Calculated properties

[RPBE on rescaled r2SCAN geometries] Ru (P63/mmc), interstitial-substitutional C-Cl pair, with Cl replacing Ru and displaced from the ideal lattice site,, 96-site supercell, C–Cl distance 3.51 Å, no shared host neighbors, C coordinated by 6 Ru and Cl by 3 Ru (remark: not checked against measurements; may include binding to the vacancy beside Cl; the interaction reaches far, so further shells and periodic images may matter): binding energy of the complex (positive if association is favoured) = 0.228 eV
[r2SCAN] Cu (Fm-3m), pair of Mg atoms, each substituting for Cu,, periodic simulation cell of 108 sites (remark: this method missed its lab check on indium's pairs in Cu and Ag): binding energy Eb in the most energetically favorable arrangement identified (positive values indicate attraction) = 0.038 eV
[RPBE on rescaled r2SCAN geometries] Mo (Im-3m), defect pair of copper and off-center fluorine, each replacing one molybdenum atom,, separated by 2.58 Å, their lattice sites by 2.73 Å, 1 host atom adjacent to both, 4 Mo around F, 108-site supercell (remark: the same calculation in r2SCAN missed its lab check on indium's pairs in Cu and Ag; may include binding to the vacancy beside F; the interaction reaches far, so further shells and periodic images may matter): binding energy of the complex (positive if association is favoured) = 0.507 eV